DFT results

## non-crystalline Ga-Zn oxide of metal composition Ga:Zn = 1:1, Ga atom (bonded to 4 O; 3.20 Å from the defect) at interstitial H (charge -1; as H on metal; nearest metals Zn at 1.7 Å, Zn at 1.7 Å, Ga at 3.1 Å, Ga at 3.2 Å and Ga at 3.4 Å)
r²SCAN results
remark: such values missed their lab check; a learned potential made the glass; usually not the lowest form at this charge
⁷¹Ga quadrupole coupling constant (C_Q): 33.4 MHz
quadrupole asymmetry parameter η: 0.39